compound; space group; case; method; remark; result
Hf₂Pt₂InBi; I4̄2d; neutral antisite Bi on the Hf sublattice (Bi_Hf), 24-atom cell, from the pure elements; HSE06; doubtful: it includes the strain energy of another functional's geometry; defect formation enthalpy ΔH_f 2.8 eV
ScTiP; P4/nmm; (001)-oriented surface, 14.1 Å film; HSEsol; -; computed E_g 0.0 eV
MgZn₅STe₅; Pm; -; SevenNet-l3i5+D3(BJ) (machine-learned potential); -; bulk elastic modulus 51 GPa
Y₃Zn₂Al₃; Cmcm; neutral antisite Al on the Y sublattice (Al_Y) (next to 5 Al, 6 Y and 4 Zn), 48-atom cell, from the pure elements; optB88-vdW; doubtful: it includes the strain energy of another functional's geometry; defect formation enthalpy ΔH_f 1.1 eV
Zr₂Pd₂InSb; I4̄2d; -; PET-OMAD-S (machine-learned potential); -; "elastic stiffness c44 56.88 GPa; isotropic Poisson ratio (VRH) 0.315; longitudinal wave speed c_L in a polycrystal 4.772 km s⁻¹; polycrystalline transverse sound velocity 2.479 km s⁻¹; Debye temperature from elastic constants 299.8 K"
Rh₄CoNi₅; C2/m; (100)-oriented surface, 6.4 Å film; MACE-MPA-0 (machine-learned potential); -; E_surf 2.2 J m⁻²
Mn₂Fe₃Co₄Ni₃; Cm; neutral antisite Ni on the Fe sublattice (Ni_Fe) (next to 5 Co, 6 Fe and 1 Ni), 36-atom cell, from the pure elements; PET-OMat-S (machine-learned potential); -; defect formation enthalpy ΔH_f -0.3 eV
Sn₂PtS₆; C2/m; isolated sheet, 2 layers; HSE06+D3; -; computed smallest direct gap 2.705 eV
LaYRhCu; F4̄3m; -; r2SCAN+SOC; -; mean atomic volume 22 Å³/atom
Ti₂Ge; I4/mmm; Pb atom occupying a Ge lattice site (Pb_Ge), 1 in 10; LDA; -; DOS near E_F (about ±0.4 eV) 0.983 states/eV per atom
InAl₇As₇Sb; Cm; neutral As vacancy defect (Vac_As) (site 7 of 7), 48-atom cell, from the pure elements; PET-OMat-S (machine-learned potential); -; defect formation enthalpy ΔH_f 3.7 eV
olivine CoPO₄; -; Ir atom occupying a Co lattice site (Ir_Co), 1 in 8; HSE06; "not the ground state; doubtful: it includes the strain energy of another functional's geometry"; ΔE_sub 2.6 eV